Computed values

ZrTi3N4 (space group Cmmm), +3% uniaxial strain along [100] by r2SCAN -> unit-cell edge length a 6.338 angstrom, lattice parameter b 12.17 angstrom, unit cell dimension c 4.326 angstrom, calculated density 5.789 g/cm^3, average nearest-neighbor distance 2.143 angstrom, minimum first-shell coordination distance d_min of Zr 2.163 angstrom